amorphous InGaZnO4 with a low mass density of 5.53 g cm⁻³, O atom (bonded to 1 Ga and 2 Zn; 3.41 Å from the defect) at interstitial H (charge +1; as a hydroxyl; nearest metals Zn at 2.5 Å, Ga at 2.7 Å, In at 2.8 Å, Zn at 2.9 Å and Zn at 3.0 Å); LAK on r2SCAN geometries (remark: such values missed their lab check; a learned potential made the glass; the sign means little, as η is near 1); ¹⁷O NMR quadrupolar coupling parameter C_Q: 4.71 MHz